First-principles data

Compound; Symmetry; System; Functional; Formation energy [eV]
Ga4Al3P2As5; Cm; neutral As-on-Ga antisite (site 4 of 4), 42-atom cell, from the pure elements; DFT (r2SCAN); 2.48